AsO$_8$Sc$_2$V (I-4m2, No. 119)
functional: DFT (r2SCAN)
formation energy: -2.8 eV/atom